Mn2Hf3MoN3 [Cmme] | PBEsol | atomic volume: 11.9 Å³/atom
Nb2V9SiB6 [P4/mcc] | r²SCAN | atomic volume: 11.0 Å³/atom
Sn2TaO6 [P2/c] | r2SCAN+rVV10 | atomic volume: 12.4 Å³/atom
Ba2Ag4O3 [Cmcm] | r²SCAN | atomic volume: 20.0 Å³/atom
Cs3Cd2VS6 [C2/c] | r²SCAN | atomic volume: 33.5 Å³/atom
Ti2Co3RhIn2 [P42/mcm] | r²SCAN | atomic volume: 14.5 Å³/atom
PaNiAg4 [P2_1/m] | r²SCAN | atomic volume: 17.5 Å³/atom
LuSbO4 [Pnnm], NSP calculation | r²SCAN | atomic volume: 13.4 Å³/atom
Y2IrO5 [P-4m2] | r²SCAN | atomic volume: 12.8 Å³/atom
Fe2Ga3Al5 [Cm] | r²SCAN | atomic volume: 14.9 Å³/atom
Li6TiSi [Pmmn] | r²SCAN | atomic volume: 19.3 Å³/atom
Sc3Ti4N8 [C2/m] | r²SCAN | atomic volume: 10.8 Å³/atom
ScMn3P3 [P2_1/m] | r2SCAN+rVV10 | atomic volume: 14.6 Å³/atom
MgRu2Te5 [I4/mcm] | r2SCAN+rVV10 | atomic volume: 24.5 Å³/atom
YCo2Cu2Al [Cmmm] | PBEsol | atomic volume: 14.1 Å³/atom
ordered In0.5Ga0.5Sb2 [P-3m1] | r2SCAN+rVV10 | atomic volume: 26.8 Å³/atom